First-principles data

When Bi1 O4 Sc1 [Cmmm, no. 65] is calculated with DFT (r2SCAN), the optical permittivity ε_opt is 5.39, the phonon contribution to the static permittivity is 11.6, the RI is 2.32, the birefringence magnitude is 0.288, the normal-incidence reflectivity from ε∞ is 0.158 and the electronic contribution to the polarizability is 11.0 Å³ per formula unit.
We ran r²SCAN+U and HSE06 on MgV5O12 [P1] and found that its optical permittivity ε_opt is 4.29, its phonon contribution to the static permittivity is 5.82, its RI is 2.07, its birefringence magnitude is 0.168, its normal-incidence reflectivity from ε∞ is 0.122 and its electronic contribution to the polarizability is 30.1 Å³ per formula unit.
When O5 P1 V1 Zn1 [C2/c, no. 15] is calculated with r²SCAN+U and HSE06, the optical permittivity ε_opt is 3.39, the RI is 1.84, the birefringence magnitude is 0.180, the normal-incidence reflectivity from ε∞ is 0.088, the electronic contribution to the polarizability is 9.73 Å³ per formula unit and the highest infrared-active longitudinal optical mode frequency is 1150 1/cm.
We ran DFT (r2SCAN) on Er1 P1 S1 [Pnma, no. 62] and found that its optical permittivity ε_opt is 11.6, its phonon contribution to the static permittivity is 7.75, its RI is 3.41, its birefringence magnitude is 0.615, its normal-incidence reflectivity from ε∞ is 0.298 and its electronic contribution to the polarizability is 10.8 Å³ per formula unit.
When Ca4 Sb2 Te1 [I-42d, no. 122] is calculated with hybrid DFT (HSE06), the optical permittivity ε_opt is 8.54, the RI is 2.92, the birefringence magnitude is 0.022, the normal-incidence reflectivity from ε∞ is 0.240 and the electronic contribution to the polarizability is 35.9 Å³ per formula unit.
We ran DFT (r2SCAN) on high-temperature BaGeO₃ and found that its optical permittivity ε_opt is 3.07, its phonon contribution to the static permittivity is 8.01, its RI is 1.75, its birefringence magnitude is 0.009, its normal-incidence reflectivity from ε∞ is 0.075 and its electronic contribution to the polarizability is 8.33 Å³ per formula unit. Measurements on BaGeO3 (hexagonal) find a refractive index of 1.678 (at 589 nm, least principal value).
When Ag3 F8 Fe1 [P1, no. 1] is calculated with hybrid DFT (HSE06), the optical permittivity ε_opt is 4.90, the RI is 2.21, the birefringence magnitude is 0.853, the normal-incidence reflectivity from ε∞ is 0.143 and the electronic contribution to the polarizability is 26.6 Å³ per formula unit.
When Ba1 O3 Sr2 [Immm, no. 71] is calculated with DFT (r2SCAN), the optical permittivity ε_opt is 3.66, the phonon contribution to the static permittivity is 24.7, the RI is 1.91, the birefringence magnitude is 0.008, the normal-incidence reflectivity from ε∞ is 0.098 and the electronic contribution to the polarizability is 12.5 Å³ per formula unit.
We ran hybrid DFT (HSE06) on cristobalite-like GeSe₂ [I-42d, no. 122] and found that its optical permittivity ε_opt is 6.53, its RI is 2.55, its birefringence magnitude is 0.072, its normal-incidence reflectivity from ε∞ is 0.191 and its electronic contribution to the polarizability is 12.5 Å³ per formula unit. In the lab, GeSe2 (phase not stated) shows a refractive index of 2.65 (at 589 nm, least principal value).
When Ag1 Cr3 O8 [C2/m, no. 12] is calculated with r²SCAN+U and HSE06, the optical permittivity ε_opt is 4.78, the phonon contribution to the static permittivity is 3.68, the RI is 2.19, the birefringence magnitude is 0.220, the normal-incidence reflectivity from ε∞ is 0.139 and the electronic contribution to the polarizability is 21.3 Å³ per formula unit.
We ran r²SCAN and r²SCAN+rVV10 on K3AuO [Pm-3m] and found that its optical permittivity ε_opt is 4.38, its phonon contribution to the static permittivity is 7.95, its RI is 2.09, its birefringence magnitude is 0.000, its normal-incidence reflectivity from ε∞ is 0.125 and its electronic contribution to the polarizability is 17.5 Å³ per formula unit.
When CoSb2-type IrN₂ is calculated with DFT (r2SCAN), the optical permittivity ε_opt is 16.4, the phonon contribution to the static permittivity is 0.82, the RI is 4.05, the birefringence magnitude is 0.496, the normal-incidence reflectivity from ε∞ is 0.365 and the electronic contribution to the polarizability is 5.49 Å³ per formula unit.
We ran r²SCAN+U and HSE06 on Al1 Co1 Ga1 O4 [P4₁, no. 76] and found that its optical permittivity ε_opt is 3.63, its phonon contribution to the static permittivity is 5.59, its RI is 1.91, its birefringence magnitude is 0.008, its normal-incidence reflectivity from ε∞ is 0.097 and its electronic contribution to the polarizability is 7.65 Å³ per formula unit.
We ran DFT (r2SCAN) on B3 H12 K1 Zn1 [R3, no. 146] and found that its optical permittivity ε_opt is 2.25, its phonon contribution to the static permittivity is 3.09, its RI is 1.50, its birefringence magnitude is 0.082, its normal-incidence reflectivity from ε∞ is 0.040 and its electronic contribution to the polarizability is 13.7 Å³ per formula unit.
When Cd1 Cs1 Tb1 Te3 [Cmcm, no. 63] is calculated with r²SCAN and r²SCAN+rVV10, the optical permittivity ε_opt is 6.11, the phonon contribution to the static permittivity is 5.73, the RI is 2.47, the birefringence magnitude is 0.413, the normal-incidence reflectivity from ε∞ is 0.180 and the electronic contribution to the polarizability is 33.4 Å³ per formula unit.
We ran r²SCAN and r²SCAN+rVV10 on Bi1 S2 Tl1 [R-3m, no. 166] and found that its optical permittivity ε_opt is 13.0, its phonon contribution to the static permittivity is 72.1, its RI is 3.61, its birefringence magnitude is 0.083, its normal-incidence reflectivity from ε∞ is 0.320 and its electronic contribution to the polarizability is 20.4 Å³ per formula unit.